Simulation summary

tetragonal NiTiBaAs2 (space group I-4m2, tetragonal), neutral As vacancy (V_As), 25 atoms per supercell, pure elements as reference by MS1 (remark: doubtful: it includes the strain energy of another functional's geometry) => formation energy E_f 3.44 eV
monoclinic ordered Cd0.4Hg0.6Te (space group Cm, monoclinic), neutral Cd-on-Hg antisite (Cd_Hg) (site 2 of 2), 30 atoms per supercell, pure elements as reference by r2SCAN => formation energy E_f -0.75 eV